Calculated properties

| Formula | Case | Functional | Remark | Result |
|---|---|---|---|---|
| initially bare wurtzite ZnO(10-10), after adsorbing 4.5 H per nm² | removal of one surface atom as H2O(g), 1.34 nm² cell | RPBE//r²SCAN+rVV10 | not checked against measurements; an upper bound | removal energy at the easiest site found, with any ligands taken from the surface 0.71 eV |
| amorphous In-Ga-Zn-O (In:Ga:Zn = 1:1:2) | O atom (of a hydroxyl; neighbours Ga at 1.88 Å (which has 4 O), Zn at 2.03 Å (3 O), In at 2.30 Å (6 O); H at 1.033 Å; 1.03 Å from the defect) at interstitial H (charge -1; as a hydroxyl; nearest metals Ga at 2.3 Å, Zn at 2.4 Å, Zn at 2.5 Å, Ga at 2.6 Å and In at 2.8 Å) | r²SCAN ΔSCF | a learned potential made the glass; metals trap two of the electrons, and in HSE06 such forms are almost never as stable as charge +1; includes a lasting rearrangement of the glass; without the cell's charged background, about 0.2 eV higher per unit of positive charge | EB(O 1s) − ⟨EB(O 1s, defect-free film)⟩ 1.52 eV |
| the gas-phase reaction [BH2(SMe)]2 → 2 BH2(SMe) | - | a collision-limit estimate on r²SCAN-D4//PBE0-D3(BJ) | not checked against measurements | maximum possible log10 k∞ at 200 °C, k∞ in s⁻¹ 9.7; maximum possible log10 k∞ at 300 °C, k∞ in s⁻¹ 11.3; maximum possible log10 k∞ at 400 °C, k∞ in s⁻¹ 12.4 |
| freestanding HfO2 membrane with (101) faces and 8 cation layers, derived from the polar oIII polymorph (Pca2_1) | polar axis [001], coverage of 1 H2O per 36 Å² on each face, with 1 H⁺ per 36 Å² shifted from the positive face to the negative face | HSE06 on r²SCAN+rVV10 geometries | not checked against measurements; sensitive to the arrangement of H; the k-mesh can miss a band edge | electron affinity χ of the positively poled surface, referenced to the bulk conduction band minimum 1.03 eV; χ (bulk CBM, P⁻ surface) 1.26 eV |